DFT results

compound  space group  case  theory  remark  result
(11$\bar{2}$0) rhombohedral PdAuIn surface  R$\bar{3}$m, no. 166  8.8 Å film  MS-B86bl  -  near-Fermi-level density of states (DOS, window half-width ≈ 0.2 eV) 0.341 states/eV per atom
monoclinic LaPd$_{2}$F$_{8}$  C2/m, no. 12  nickel substituting for palladium ($\mathrm{Ni_{Pd}}$), 1 in 6  GGA-PBEsol  doubtful: the cells may be in different spin or electronic states, so their differences needn't come from the stated change  energy of substitution -0.87 eV